DFT results

Ga5AsSe4 (Immm); MACE-MPA-0 (machine-learned potential); formation energy per atom: -0.35 eV atom⁻¹
Cl6CuLiPb2 (R3); DFT (LDA) (remark: doubtful: it relaxed to a cell whose proportions differ from the given one's by over 8%); formation energy per atom: -1.26 eV atom⁻¹
Co2Fe2Pt3 (C2/m); hybrid DFT (HSE06) (remark: doubtful: the cell isn't fully relaxed); formation energy per atom: -0.40 eV atom⁻¹
AgAu4Sn3Sr2 (P-4m2); DFT (LDA) (remark: doubtful: it includes the strain energy of another functional's geometry); formation energy per atom: -0.56 eV atom⁻¹
AgMgY2 (P4/mmm); OFR2; formation energy per atom: -0.21 eV atom⁻¹
V3SnO8 (P2); revTPSS (remark: doubtful: it includes the strain energy of another functional's geometry); formation energy per atom: -2.12 eV atom⁻¹
Ca2FO3Sc (P4/nmm); hybrid DFT (HSE06); formation energy per atom: -3.40 eV atom⁻¹
Al2GaTe3 (C2/m); r2SCAN+D3(BJ); formation energy per atom: -0.43 eV atom⁻¹
CMo3Si (Cmcm); DFT (r2SCAN) (remark: doubtful: it includes the strain energy of another functional's geometry); formation energy per atom: -0.22 eV atom⁻¹
Ta3NbW2C3 (P3m1), P3m1 order with 12% unlike pairs; DFT-PBEsol; formation energy per atom: -0.46 eV atom⁻¹
WP (P63/mmc); MACE-MPA-0 (machine-learned potential); formation energy per atom: 0.25 eV atom⁻¹
CsLaO6Pb2 (P4/mmm); vdW-DF (remark: doubtful: it includes the strain energy of another functional's geometry); formation energy per atom: -1.67 eV atom⁻¹
Al3Ba2Cd4Mg (P-4m2); PBEsol+D3(BJ) (remark: doubtful: it includes the strain energy of another functional's geometry); formation energy per atom: -0.18 eV atom⁻¹
Bi2GaPb (Fm-3m); hybrid DFT (HSE06); formation energy per atom: 0.17 eV atom⁻¹
BaRh3Zn2 (P6/mmm); PET-OMat-S (machine-learned potential); formation energy per atom: -0.29 eV atom⁻¹
IrCoGe2Si2 (R-3m); DFT (LDA) (remark: doubtful: it includes the strain energy of another functional's geometry); formation energy per atom: -0.36 eV atom⁻¹
AuTi2Zr2 (Cmmm); DFT (r2SCAN); formation energy per atom: -0.18 eV atom⁻¹
Co3GeSi2Ti3 (P-6); DFT-PBEsol; formation energy per atom: -0.79 eV atom⁻¹
AuClI2Rb4 (Imma); hybrid DFT (HSE06); formation energy per atom: -1.40 eV atom⁻¹
AgHgPd2 (Fm-3m); AM05; formation energy per atom: -0.28 eV atom⁻¹
Bi4SSeTe4 (R3m); r2SCAN+rVV10; formation energy per atom: -0.33 eV atom⁻¹
As8C4SiSn (P-43m); DFT-PBEsol; formation energy per atom: 1.72 eV atom⁻¹
ZnSnSi2O6 (R-3); MACE-MPA-0 (machine-learned potential) (remark: doubtful: it includes the strain energy of another functional's geometry); formation energy per atom: -2.22 eV atom⁻¹
AlLa2Li3Pb4 (P-4m2); PBEsol+D3 (remark: doubtful: it includes the strain energy of another functional's geometry); formation energy per atom: -0.50 eV atom⁻¹